r2SCAN run on Ba12Pt2Ag5 [C2/m] finished: states at Fermi level with spin-orbit coupling = 0.68 per eV per atom
r2SCAN run on Sr3Au3In8 [Immm] finished: states at Fermi level with spin-orbit coupling = 0.36 per eV per atom
r2SCAN+rVV10 run on Ba2Au2P [C2/m] finished: states at Fermi level with spin-orbit coupling = 0.47 per eV per atom
r2SCAN run on hexagonal Sc₃PtGa₅ [P6̄2m] finished: states at Fermi level with spin-orbit coupling = 0.24 per eV per atom
r2SCAN run on orthorhombic V₆WFe [Amm2] finished: states at Fermi level with spin-orbit coupling = 0.88 per eV per atom, cohesive energy with spin-orbit coupling = 5.03 eV/atom
r2SCAN run on tetragonal LaRuIrGe₂ [I4̄m2] finished: states at Fermi level with spin-orbit coupling = 0.46 per eV per atom
r2SCAN+U run on rhombohedral Tl₂Fe₂O₇ [R3̄m] finished: states at Fermi level with spin-orbit coupling = 0.13 per eV per atom
r2SCAN run on hexagonal Hf₂GeP [P6₃/mmc] finished: states at Fermi level with spin-orbit coupling = 0.55 per eV per atom
r2SCAN run on monoclinic Ta₅Mo₂ [C2/m] finished: states at Fermi level with spin-orbit coupling = 0.82 per eV per atom
r2SCAN+rVV10 run on GdThTe4 [Imm2] finished: states at Fermi level with spin-orbit coupling = 0.19 per eV per atom
r2SCAN run on monoclinic Hf₂Co₄Ga₃ [C2/m] finished: states at Fermi level with spin-orbit coupling = 0.32 per eV per atom
r2SCAN+rVV10 run on hexagonal Ba₂NiAuAs₂ [P6̄m2] finished: states at Fermi level with spin-orbit coupling = 0.39 per eV per atom